{"formula": "TiGaBr6", "sg": "R-3", "xc": "r²SCAN", "bulk modulus K [GPa]": 27}
{"formula": "rhombohedral As4Te3", "sg": "R-3m", "xc": "r²SCAN", "bulk modulus K [GPa]": 33}
{"formula": "monoclinic PbSn4SiN2", "sg": "P2/m", "xc": "r²SCAN", "bulk modulus K [GPa]": 66}
{"formula": "orthorhombic Ca2MgSbBi", "sg": "Cmc2_1", "xc": "MACE-MPA-0 (machine-learned potential)", "bulk modulus K [GPa]": 35}
{"formula": "orthorhombic Rh5Fe2Si", "sg": "Pbam", "xc": "GGA-PBEsol", "bulk modulus K [GPa]": 247}
{"formula": "monoclinic Ni3PtCo4", "sg": "C2/m", "xc": "MACE-MPA-0 (machine-learned potential)", "bulk modulus K [GPa]": 208}
{"formula": "tetragonal SnBaCl4", "sg": "P4/mmm", "xc": "HSE06", "bulk modulus K [GPa]": 36}
{"formula": "tetragonal TaOF2", "sg": "P4/mmm", "xc": "GGA-PBEsol", "bulk modulus K [GPa]": 153}